First-principles data

When the complex formed by an O vacancy and Nb replacing Hf (V_O–Nb_Hf) in monoclinic HfO₂ (space group P2₁/c, #14) (charge -3, spin 1, on the O site with 3 Hf at a mean 2.08 Å, about C1 symmetry, nucleus: Nb with 4 O at 2.10 to 2.24 Å and 1 Hf at 2.78 Å, part of the defect and with the most spin) is calculated with PBEsol on HSE06 geometries (remark: transition-metal guests' couplings missed their lab check; the ground state is unsure; much of the isotropic part may be the PAW potential's error; the PAW potential put a test molecule's isotropic part far off; the orbital term is left out, and may be large), the A_iso(⁹³Nb) is 15.2 MHz.